Calculated properties

In2SeS [R3m], sheet, 3 layers
functional: PET-OMat-S+D3(BJ) (machine-learned potential)
cleavage energy: 0.3 J/m²

HfSn3Se8 [P2/m], sheet, 2 layers
functional: PBE+D3(BJ)
cleavage energy: 0.4 J/m²